Computed values

Q: What does AM05 give for Cu3Au-type Pt3In?
A: The electronic DOS in a window of about ±0.4 eV centered on the Fermi energy is 0.712 states/eV per atom.

Q: What does DFT-r2SCAN give for HfZr3Ti4Pd4 in I4mm?
A: The ρ is 8.254 g cm⁻³, the average nearest-neighbor distance is 2.811 Å, the cell length a is 4.501 Å, the unit-cell edge length c is 21.24 Å, the mean separation ⟨d⟩ between zirconium and its 14 closest neighbors is 3.095 Å and the mean separation ⟨d⟩ between hafnium and its 14 closest neighbors is 3.075 Å.

Q: What does DFT-PBEsol give for Cd2ZrO4 in P4322?
A: The atomic volume is 14 A^3/atom.

Q: What does DFT-r2SCAN give for an YFe2Ge2(1 0 0) slab in No. 139 (3.9 Å film)?
A: The electronic DOS in a window of about ±0.2 eV centered on the Fermi energy is 0.604 states/eV per atom, the degree of spin polarisation around E_F is 2.72 % and the largest single-site spin moment (m_max) is 2.381 Bohr magnetons.

Q: What does AM05 give for the (11-20) surface of Ti4SnBiN2 in P-6m2 (4.8 Å film)?
A: The electronic DOS in a window of about ±0.2 eV centered on the Fermi energy is 0.697 states/eV per atom.

Task: estimate the DFT-r2SCAN result for N substituting for O (next to 4 Mg and 2 Zn) in MgZnO2 in P2/m (1 in 16).
Answer: cell length a 5.199 Å, b 2.998 Å, unit-cell edge length c 9.948 Å, average bond length at the dopant site (6 nearest neighbors) 2.113 Å and per-atom volume change ΔV/V_0 0.488 %

Q: What does MGGAC give for Zn substituting for Cr (4-fold site) in CuCr5Se8 in I-4m2 (1 in 10)?
A: The electronic DOS in a window of about ±0.4 eV centered on the Fermi energy is 0.263 states/eV per atom, the degree of spin polarisation around E_F is 66.09 %, the net spin magnetization integrated over the cell is 26.03 Bohr magnetons and the largest single-site spin moment (m_max) is 3.401 Bohr magnetons.

Task: estimate the PET-MAD-S 1.6+D3(BJ) (machine-learned potential) result for a neutral N vacancy (site 3 of 3) in B3N2P in C222 (24-atom cell, from the pure elements).
Answer: formation energy E_f 4.3 eV

Task: estimate the DFT-HSE06 result for a substitutional lead impurity at the indium site (PbIn) in Cu6InO8 in No. 225 (1 in 4).
Answer: electronic DOS in a window of about ±0.4 eV centered on the Fermi energy 0.320 states/eV per atom

Task: estimate the HSE12s result for the (010) surface of imiterite (Ag2HgS2) in P21/c (15.7 Å film).
Answer: E_vac − E_VBM 6.1 eV

Task: estimate the DFT-r2SCAN result for double perovskite NaBa2O6I.
Answer: enthalpy of formation -2.1 eV per atom

Task: estimate the DFT-HSE06 result for Hf2PdP2 in No. 194 (remark: doubtful: it includes the strain energy of another functional's geometry).
Answer: enthalpy of formation -1.2 eV per atom